DFT results

crystal, space group, theory, bulk modulus [GPa]
Ni₂Pd₃PtSi₃, Amm2, MACE-MPA-0 (machine-learned potential), 178